Calculated properties

At the HSE06 level, C14H14MnN10 [P21/c, no. 14] shows a theoretical min. direct gap of 1.92 eV. According to r2SCAN, Sr2AgIn3Ga4 [P-4m2, no. 115] has an E_f of -0.40 eV atom⁻¹. At the r2SCAN level, MgHfPd2Bi2 [I-42d, no. 122] shows a color coordinate L* of 75, a CIELAB a* of 0.00, a b* (CIELAB color) of 0.00 and a C* value in CIELAB color space of 1. According to r2SCAN+U, Bi5FeTi3O15 [P21, no. 4] has a hole effective mass along the a axis of 1.7 m_0 and a m*_h,b of 7.5 m_0. At the r2SCAN+rVV10 level, YSnOS2 [P4/nmm] (remark: metallic, and in good metals electrons carry most of the heat) shows a bulk/shear modulus ratio of 1.93, a longitudinal speed of sound of 4.74 km/s, a shear sound velocity of 2.62 km/s, an average sound velocity of 2.92 km/s, a Θ_D of 321 K and a κ_ph,min of 0.75 W/(m·K). At the r2SCAN level, Co2As [Amm2, no. 38] shows a Co 3d PDOS at E_F (states/eV/Co atom) of 0.79, an As 4s PDOS at E_F (states/eV/As atom) of 0.027 and an As 4p PDOS at E_F (states/eV/As atom) of 0.14. According to r2SCAN+U, CuRu3O12 [R3c, no. 161] has a d_NN(Ru–O) of 1.68 Å and a d_NN(Cu–O) of 2.04 Å. At the r2SCAN level, Mg5Pd2Zn5 [Immm] shows a color coordinate L* of 86, a CIELAB a* of 4, a b* (CIELAB color) of 1 and a C* value in CIELAB color space of 4. According to r2SCAN, Ba2ReO5 [Pnma, no. 62] has an E_f of -2.58 eV atom⁻¹. At the r2SCAN with spin–orbit coupling level, YCuZrS4 [Imma, no. 74] shows a magnitude of the valence-band spin splitting of 0.00 meV, a valence-band spin-splitting coefficient α of 0.00 eV Å, a CB spin splitting of 0.00 meV and a k-linear conduction-band spin-splitting coefficient of 0.00 eV Å. At the r2SCAN level, LaPdAsO [P4/nmm, no. 129] shows an ε″ (interband, 3 eV) of 11 and an ε″ (interband, 5 eV) of 4.7. According to r2SCAN, CsK2LaV2O8 [P21/m] has a convex hull distance ΔE_hull of 0.0 meV/atom, a cohesive energy (E_coh) of 5.54 eV atom⁻¹ and a ρ of 4.05 g/cm^3.